At the rev-vdW-DF2 level, NH3 on Ru(0001) with 1.9 Me-amd nm⁻² preadsorbed (1.59 nm² cell, Me-amd: N,N'-dimethylacetamidinate) shows a shortest N-Ru distance (adsorbate N, surface Ru) of 2.21 Å and a length of the longest N-H bond within the adsorbed species of 1.03 Å.